Simulation summary

| crystal | space group | case | theory | computed bandgap [eV] |
|---|---|---|---|---|
| AlB5N6 | Cm | at 4 GPa | LDA | 4.38 |